Computed values

a-Zr2Al2O7, reaction Zr-O + NH3 → Zr-NH2 + H-O of one molecule with one Zr-O bond, at one 2.17 Å bond picked for a low transition state, with the attacked Zr bonded to 7 O, and the leaving O to 1 Al and 2 Zr at angles of 99° and 138° to the bond, with the molecule beside it, before it reacts | r2SCAN+rVV10 (remark: a learned potential made the glass) | Zr–O distance for the scissile bond (attacked to departing atom): 2.19 angstrom | distance of the molecule's nitrogen atom from the attacked zirconium atom: 2.37 angstrom | N–H distance (N from the molecule, H the transferred atom): 1.02 angstrom | distance between the leaving-group oxygen and the transferring hydrogen: 2.34 angstrom